Simulation summary

Crystal	Space group	System	Functional	Remark	Result
AlBaInPd2(100) surface	No. 129	6.8 Å thick layer	r2SCAN+rVV10	-	DOS within ~0.2 eV of E_F 0.523 states/eV per atom
Ba3MnN3(0001) surface	No. 176	13.6 Å thick layer	r2SCAN+rVV10	-	DOS within ~0.2 eV of E_F 0.332 states/eV per atom; degree of spin polarisation around E_F 90.38 %; maximum spin magnetic moment on a single atom 1.298 Bohr magnetons
Heusler TiPd2Al	Fm-3m	(110) surface, 10.9 Å film	DFT-HSE06	-	DOS within ~0.2 eV of E_F 0.501 states/eV per atom
Rh	-	(0001) film, about 13 Å thick, with Ru for the outermost Rh	EV93	-	DOS within ~0.2 eV of E_F 1.415 states/eV per atom
Ir2Rh(001) surface	No. 141	11.4 Å thick layer	DFT-PBEsol	-	DOS within ~0.2 eV of E_F 1.118 states/eV per atom
Al3MnNi2	-	(110)-oriented film, thickness: approx. 8 Å	TM	-	DOS within ~0.2 eV of E_F 0.422 states/eV per atom; degree of spin polarisation around E_F 0.60 %; maximum spin magnetic moment on a single atom 3.159 Bohr magnetons
Pd2Au2AgCu2	C2/m	(001) surface, 11.8 Å film	DFT-r2SCAN	-	DOS within ~0.2 eV of E_F 0.287 states/eV per atom
NSc2(001) surface	No. 141	9.5 Å thick layer	DFT-r2SCAN	-	DOS within ~0.2 eV of E_F 0.988 states/eV per atom
CuInSn	-	(101)-oriented film, film thickness ~11 Å, {111}-oriented with respect to the parent cubic axes, Bi in place of the outermost In	DFT (LDA)	doubtful	DOS within ~0.2 eV of E_F 0.450 states/eV per atom
AlAu2	-	(110)-oriented film, thickness ~8 Å, Ga replacing the outermost Al atoms	DFT-r2SCAN	doubtful	DOS within ~0.2 eV of E_F 0.324 states/eV per atom
Ni3Sn4(0001) surface	No. 166	8.7 Å thick layer	DFT (LDA)	-	DOS within ~0.2 eV of E_F 0.617 states/eV per atom
HfN4Sc5	No. 12	-	DFT-r2SCAN	-	DOS within ~0.2 eV of E_F 0.406 states/eV per atom
NiSi3Sr	No. 107	-	DFT-PBEsol	-	DOS within ~0.2 eV of E_F 0.311 states/eV per atom
IrSb2Sc6(10-10) surface	No. 189	19.8 Å thick layer	DFT-r2SCAN	-	DOS within ~0.2 eV of E_F 1.055 states/eV per atom
A15 Mo(001) surface	-	5.6 Å thick layer	DFT (LDA)	-	DOS within ~0.2 eV of E_F 1.440 states/eV per atom
AsCa(10-10) surface	No. 189	18.0 Å thick layer	BEEF-vdW	-	DOS within ~0.2 eV of E_F 0.189 states/eV per atom
ZrCoSi	Pnma	(001) surface, 10.6 Å film	SG4	-	DOS within ~0.2 eV of E_F 0.878 states/eV per atom
Sc3Ru2Ir	P-3m1	(10-10) surface, 7.8 Å film	MS-PBEl	-	DOS within ~0.2 eV of E_F 0.604 states/eV per atom
BiInRh	No. 216	-	DFT-HSE06	-	DOS within ~0.2 eV of E_F 0.351 states/eV per atom; mean carrier speed at the Fermi energy 9.147 10⁵ m/s
Al4AuPd(101) surface	No. 123	13.7 Å thick layer	optB88-vdW	-	DOS within ~0.2 eV of E_F 0.429 states/eV per atom
GaSc2Zn(110) surface	No. 225	7.0 Å thick layer	N12	-	DOS within ~0.2 eV of E_F 0.947 states/eV per atom
AlPd2(001) surface	No. 62	15.6 Å thick layer	DFT-HSE06	-	DOS within ~0.2 eV of E_F 0.302 states/eV per atom
CoCrMnSi(110) surface	No. 216	4.0 Å thick layer	DFT-HSE06	-	DOS within ~0.2 eV of E_F 0.370 states/eV per atom; degree of spin polarisation around E_F -11.42 %; maximum spin magnetic moment on a single atom 3.999 Bohr magnetons
CNb6P2(110) surface	No. 12	12.7 Å thick layer	DFT-r2SCAN	-	DOS within ~0.2 eV of E_F 0.600 states/eV per atom
Nb3Rh(110) surface	No. 225	6.8 Å thick layer	HISS+SOC	-	DOS within ~0.2 eV of E_F 0.796 states/eV per atom
Au3CoNi2Sn6(100) surface	No. 12	19.0 Å thick layer	DFT (LDA)	-	DOS within ~0.2 eV of E_F 0.595 states/eV per atom
AgMoPt2(110) surface	No. 123	7.9 Å thick layer	DFT-PBEsol	-	DOS within ~0.2 eV of E_F 0.761 states/eV per atom
Co3NiPt3	No. 160	-	GAM	-	DOS within ~0.2 eV of E_F 1.071 states/eV per atom; degree of spin polarisation around E_F -66.77 %; maximum spin magnetic moment on a single atom 2.050 Bohr magnetons
Np2Ni2In	P4/mbm	-	vdW-DF2	not the ground state	DOS within ~0.2 eV of E_F 1.833 states/eV per atom; degree of spin polarisation around E_F 61.54 %; maximum spin magnetic moment on a single atom 3.459 Bohr magnetons
Ge2SbSe3	P21/m	sheet, 2 layers	r2SCAN+rVV10	-	DOS within ~0.2 eV of E_F 0.194 states/eV per atom
NiRh3(100) surface	No. 139	5.6 Å thick layer	DFT-r2SCAN	-	DOS within ~0.2 eV of E_F 1.462 states/eV per atom; degree of spin polarisation around E_F -4.53 %; maximum spin magnetic moment on a single atom 1.029 Bohr magnetons
MoPt3	No. 47	-	DFT-PBEsol	-	DOS within ~0.2 eV of E_F 0.718 states/eV per atom; mean carrier speed at the Fermi energy 5.324 10⁵ m/s